Calculated properties

Task: estimate the HISS result for a C dangling bond (backed by three C, a C on a Si site of the top layer) with Sb in place of the C near the interface of SiO2 on the polar faces of 4H-SiC (model 4) (1.1 Å into the 4H-SiC from interface 1, the Si face, (0001), of 4H-SiC against SiO2) (remark: one site in one model; the same calculation in HSE06 missed its lab check).
Answer: E$_{t}$ − E$_{v}$ (+1/0), 4H-SiC 0.24 eV

Q: What does r2SCAN give for 4H-SiC (P63mc) with Mn on 1.56% of the Si sites (7.6×10²⁰ cm⁻³) (periodic array of neutral dopants, site beside 4 C (quasi-cubic), at the undoped r2SCAN lattice, site symmetry 3m, no spin-orbit coupling) (remark: not checked against measurements; another form is close in energy, and other methods may prefer it)?
A: The computed mean position of the second-lowest majority-spin Mn d level in the band gap above the VBM is 1.53 eV, the computed bottom of the second-lowest majority-spin Mn d level in the gap (above the valence band edge) is 1.44 eV, the computed top of the second-lowest majority-spin Mn d level in the gap (above the valence band edge) is 1.60 eV, the occupation of the second-lowest Mn d gap level in the majority-spin channel is 0.0 % and the share on Mn of the second-lowest majority-spin Mn d level in the gap is 53 %.

Task: estimate the CCSD(T)//ωB97X-D3(BJ) result for electron ionization of gaseous HfF$_{4}$(AsH$_{3}$) with neutral loss of HfF$_{4}$ to leave AsH$_{3}$⁺ and 2 free electrons (remark: not checked against measurements).
Answer: minimum energy thermochemically required for the reaction at 0 K 10.00 eV

Q: What does r2SCAN give for a Ga dangling bond (backed by three N) with added SH near the interface of Al2SiO5 on GaN(0001) (0.8 Å into the GaN from interface 1, the Ga face, (0001), of GaN against Al2SiO5) (remark: one site in one model; the site was built around H, so may be tight; a lower structure may be missing; the passivant also bonds to other atoms; includes a wider rearrangement of the stack; its depth differs with its charge; not checked against measurements)?
A: The binding energy (bound if positive) w.r.t. the free SH radical, p-type limit with E$_{F}$ at the VBM of GaN is 1.24 eV and the E$_{b}$ relative to an isolated SH radical (positive if bound), E$_{F}$ at midgap of GaN is 0.05 eV.

Q: What does rev-vdW-DF2 give for an ordered monolayer of the carboxylic acid C11H5F17O2 (R-COOH → RCOO* + ½ H2, R = 1H,1H,2H,2H-perfluorodecyl) on clean Nb(110) single-crystal surface (3.26 molecules per nm², 1 per cell) (remark: not checked against measurements; a carboxylate has bent over, and binds through its carbon too)?
A: The energy change per molecule on reaction of the gas with the uncoated surface (negative if energy is released) is -3.98 eV and the monolayer formation energy per unit area from the uncoated surface and the gas (negative if favourable) is -13.0 eV/nm².

Q: What does r²SCAN+rVV10 give for one Ta atom on free-standing pristine monolayer 1H-MoS$_{2}$, at 6% biaxial tension (where it lands)?
A: The total magnetic moment is 1 Bohr magnetons.

Task: estimate the r2SCAN result for interstitial O in amorphous In-Ga-Zn oxide (In:Ga:Zn = 5:1:6) (charge -2, as an oxide ion, with O bonded to Zn at 1.96 Å, In at 2.04 Å, Zn at 2.07 Å) (remark: a learned potential made the glass).
Answer: highest local vibrational mode frequency of the defect (harmonic, frozen host) 506 cm-1 and atoms-in-molecules (AIM) charge on that oxygen atom -1.25 e

Task: estimate the B3LYP-D4/C-PCM result for the first transition state in the aqueous cleavage of the Si-H bond of SiH(GeH3)2-H (a cluster model of SiGe) by HF2⁻ with NH4⁺ (3 further explicit waters, etchant at 1 mol/L, its parts already together, associative path; at this point: Si-F forms and 2 H transfers).
Answer: silicon–hydrogen separation along the bond to the leaving group 1.480 Å, imaginary frequency magnitude 144 cm-1, silicon–fluorine separation along the forming bond 2.147 Å and angle θ between the incipient bond and the bond to the leaving group (LG) 81 °